First-principles data

Crystal; System; Theory; Remark; net growth per cycle (GPC) of Mo at 400 °C [atoms/nm²]
thermal ALD of Mo on Mo(110) in ABC cycles (A = MoHCp(CO)3, B = O2, C = CH3OH); doses: 10 Pa for 2 s then 100 Pa for 10 s then 100 Pa for 10 s, with 5 s purges; a mean-field microkinetic model on optB88-vdW//rev-vdW-DF2 (worse than guessing on published processes); "this model missed its lab check; the model has no sink for the precursor's carbon, so any that stays limits growth; saturation is unsure, as dense layers rebuild the surface; self-limited growth"; 0.52